DFT results

compound & symmetry & method & phonon thermal conductivity κph in the direction where it is highest, from the Boltzmann equation with r2SCAN at 300 K [W/m·K] \\
\hline
AsSe2 & C2 & r2SCAN+rVV10 & 1.45 \\